compound  symmetry  case  functional  remark  result
intermediate of the gas-phase reaction Al(CH3CH(CH3)O)(CH3)2 + Si(NH2)4 → Al(CH3)2(NH2) + Si(NH2)3(OCH(CH3)2)  -  singlet, with both the old and the new bonds; second reactant: a molecular model of an amino group; surface modeled: silicon nitride  PBE0-D3(BJ)//ωB97X-D3(BJ)  not checked against measurements  enthalpy minus the summed enthalpies of the isolated reactants, all at 298 K -87.1 kJ mol⁻¹
vapor-phase SiH2 insertion into a bond of SiBr4 producing SiH2BrSiBr3  -  -  ωB97M-V//ωB97X-D3(BJ)  this method missed its lab check on activation energies  enthalpy of the singlet transition state relative to the separated reactants at 298 K -14.0 kJ mol⁻¹
[W(OH)4(H2O)2] dissolved in water  -  distorted octahedral, triplet  B3LYP-D4/C-PCM with no outer waters  -  O-H bond distance (most positive H) 0.973 Å; zero-point vibrational energy (ZPVE) 265.0 kJ mol⁻¹; coordination number of W 6
α-cristobalite SiO2(101) with 4.9 single silanols per nm²  -  reaction Mg-O-H* + Hf(NMe2)4 → Mg-O-Hf(NMe2)3* + HNMe2 (next cycle's ligand exchange; following O-H* + MgCp2 → O-Mg(C5H5)* + CpH and then O-Mg(C5H5)* + H2O → O-Mg(OH)* + CpH; the grafted Mg is bonded to two O and one OH of the surface), 1.63 nm² cell  r2SCAN+rVV10  this method missed its lab check on barriers; a barrierless path may exist; a lower path may exist; other bonds change too; the reference surface relaxed to a lower form  activation barrier relative to the adsorbed state 0.73 eV
SiH2I2 adsorbed on Si-terminated PtSi(011) (axes b < a < c)  -  -  rev-vdW-DF2  -  nearest-neighbour I_ads–Si_surf distance 3.12 Å; longest I–Si bond in the adsorbed species 2.50 Å; Si–H bond length in the adsorbate 1.49 Å
C  Fd-3m  As on C's site at the Lomer edge dislocation, Burgers vector 1/2⟨110⟩, line along ⟨110⟩, glide plane (001), core structure: 5/7 ring, one defect per 10.1 Å of line  dielectric-dependent r2SCAN hybrid on r2SCAN geometries  the same calculation in r2SCAN missed its lab check in Si; the crystal between the cell's cores is strongly sheared  defect–dislocation binding energy for q = +1, positive for attraction 5.03 eV
gas-phase reaction WEt5 → WHEt4 + C2H4  -  -  PBE0-D3(BJ)  not checked against measurements  ΔrH(298 K) 102.4 kJ mol⁻¹; reaction entropy ΔSr (298 K, 1 bar) 153 J/(mol K)
scission of surface-bound COOH into surface-bound CO and OH on the Al/Co termination of CoAl(110)  -  -  RPBE//rev-vdW-DF2  not checked against measurements  reaction energy relative to isolated adsorbed species, without coadsorbate interactions -1.29 eV